Simulation summary

Q: What does r2SCAN+rVV10 give for polar orthorhombic (Pca21) Hf$_{0.25}$Zr$_{0.75}$O$_2$ with Al on 12.5% of the cation sites and compensating vacancies on 3.12% of the O sites (σ = 0, Zr$_{21}$Hf$_7$Al$_4$O$_{62}$ SQS (one configuration), monodomain, direction 1 = longest axis, direction 3 = +P defined from the fluorite structure) (remark: not checked against measurements; a more distorted form of the stress-free polar phase is lower; functionals disagree widely)?
A: The piezoelectric constant d33 is -9.2 pm/V and the piezoelectric constant d33,f of a clamped film (along c) is -11.02 pm/V.

Q: What does PBEsol give for Ba,Ta-codoped polar orthorhombic HfO$_2$ (Pca2₁) with 3.12% Ba and 6.25% Ta on the cation sites (σ = 0, Hf$_{29}$Ta$_2$BaO$_{64}$ SQS (one configuration), monodomain, direction 1 = longest axis, direction 3 = +P defined from the fluorite structure) (remark: not checked against measurements)?
A: The piezoelectric constant d33 is -2.2 pm/V, the piezoelectric constant d31 is -3.6 pm/V, the piezoelectric constant d32 is -1.7 pm/V, the piezoelectric constant d15 is -2.3 pm/V, the piezoelectric constant d24 is 8.9 pm/V and the piezoelectric constant d33,f of a clamped film (along c) is -3.97 pm/V.

Q: What does PBEsol give for polar orthorhombic (Pca2_1) ZrO$_2$, Y on 12.5% of cation sites, Si on 6.25% of cation sites, compensating O vacancies on 3.12% of O sites (σ = 0, Zr$_{26}$Y$_4$Si$_2$O$_{62}$ SQS (one configuration), monodomain, direction 1 = longest axis, direction 3 = +P defined from the fluorite structure) (remark: not checked against measurements)?
A: The piezoelectric constant d33 is -2.5 pm/V, the piezoelectric constant d31 is 5.2 pm/V, the piezoelectric constant d32 is -3.2 pm/V, the piezoelectric constant d15 is 3.3 pm/V, the piezoelectric constant d24 is 18.7 pm/V and the piezoelectric constant d33,f of a clamped film (along c) is -1.95 pm/V.

Task: estimate the r2SCAN+rVV10 result for Pca2₁ ZrO$_2$ with Ce on 12.5% of cation sites, the dopants filling neighbouring cation planes one after another along a (fully relaxed Zr$_{28}$Ce$_4$O$_{64}$ supercell, single-domain, x_1 along the long axis and x_3 along P, with P referenced to fluorite) (remark: not checked against measurements).
Answer: piezoelectric constant d33 -4.3 pm/V, piezoelectric constant d31 -1.9 pm/V, piezoelectric constant d32 -3.7 pm/V, piezoelectric constant d15 -2.5 pm/V, piezoelectric constant d24 8.7 pm/V and piezoelectric constant d33,f of a clamped film (along c) -6.17 pm/V